Computed values

1. magnesium zinc chloride (MgZnCl₄), nanosheet: PBEsol+D3(BJ) electron affinity (EA) 2.96 eV